{"formula": "trigonal ordered Si₀.₅Ge₀.₅", "sg": "P3̄m1, trigonal", "case": "(112̄0) biaxial strain, ε = +0.8%", "xc": "Tersoff (force field)", "energy relative to the unstrained cell [meV/atom]": 1.534, "mean in-plane stress, positive in tension [GPa]": 1.427}
{"formula": "trigonal Al₂InSb₃", "sg": "P3m1, trigonal", "case": "at 3 GPa", "xc": "PBEsol+SOC", "remark": "doubtful", "mean electron mass [electron masses]": 0.33}
{"formula": "rhombohedral ordered LiTa₀.₅Nb₀.₅O₃", "sg": "R3̄, rhombohedral", "xc": "DFT (PBEsol)", "remark": "without LO-TO splitting", "top optical phonon [cm⁻¹]": 888}
{"formula": "monoclinic Ga₂AlN₃", "sg": "Cc, monoclinic", "xc": "revPBE", "remark": "doubtful: it includes the strain energy of another functional's geometry", "energy of formation [eV per atom]": -0.54}
{"formula": "monoclinic PbGe₃Si₂N₈", "sg": "C2, monoclinic", "xc": "PET-MAD-S 1.6 (machine-learned potential)", "shear modulus (Hill average) [GPa]": 99.83, "Young's modulus (Hill average) [GPa]": 257.1}
{"formula": "TiSeTe", "case": "isolated sheet", "xc": "r2SCAN meta-GGA", "mean distance to the nearest neighbour [Å]": 2.645, "height between the outermost atoms [Å]": 3.347, "lattice constant a [Å]": 3.632, "mean distance from the Ti site to its 6 nearest neighbours [Å]": 2.688}
{"formula": "monoclinic Mo₃TiN₄", "sg": "P2/m, monoclinic", "case": "using the HfMo₃N₄ cell parameters", "xc": "SCAN", "density of states within about 0.2 eV of the Fermi level [states/eV per atom]": 0.473}
{"formula": "cubic GaMo", "sg": "P2₁3, cubic", "xc": "r2SCAN meta-GGA", "volume [Å³ per atom]": 15.4}
{"formula": "monoclinic ordered Ge₀.₂₅Si₀.₇₅O₂", "sg": "C2/m, monoclinic", "case": "ε_biax = +2% in the (010) plane, all other strains zero", "xc": "DFT (PBE)", "calculated band gap [eV]": 3.22}
{"formula": "CoCuAl2", "sg": "P4/mmm", "case": "at 6 GPa", "xc": "DFT (PBEsol)", "remark": "doubtful", "net moment [μB per atom]": 0.06}
{"formula": "tetragonal BiSnFeSr", "sg": "I4/mmm, tetragonal", "case": "using the SrFePbBi cell parameters", "xc": "r2SCAN meta-GGA", "density of states within about 0.2 eV of the Fermi level [states/eV per atom]": 0.651, "largest spin moment on one atom [μB]": 2.823}
{"formula": "monoclinic AuSbS₂", "sg": "C2/m, monoclinic", "xc": "optB88-vdW", "density of states at the Fermi level [states/eV per atom]": 0.224, "mean Fermi velocity [10⁵ m/s]": 7.809}